Computed values

Formula  Case  Functional  Length of the new W-O bond in the product [Å]
α-cristobalite SiO2(101) with 4.9 single silanols per nm²  reaction W(CO)6 → W(CO)5* + CO (neutral ligand's displacement), 1.63 nm² cell  r²SCAN+rVV10  2.31